First-principles data

- cubic InCuRhNb(1 1 0) surface in No. 216, 11.1 Å thick: vdW-DF3-opt2 work function φ 4.63 eV
- trigonal CuAgIrY₃Mg₃ in No. 143, neutral Mg antisite on the Y site (Mg_Y), 27 atoms/cell: DFT (r2SCAN) electronic DOS in a window of about ±0.4 eV centered on the Fermi energy 0.662 states/eV per atom
- monoclinic Al₃Se₄ in No. 12: rev-vdW-DF2 a-axis length 6.472 Å, lattice parameter b 3.725 Å, c lattice constant 12.56 Å, mass per unit volume 4.419 g/cc, mean nearest-neighbor separation 2.534 Å, mean interatomic distance between selenium and its 3 nearest neighbouring atoms 2.546 Å
- Bi₂Ni₃Te₂, (001) film, roughly 12 angstroms thick, using the ordered phase's crystallographic axes: v2-sregTM electronic DOS in a window of about ±0.2 eV centered on the Fermi energy 0.604 states/eV per atom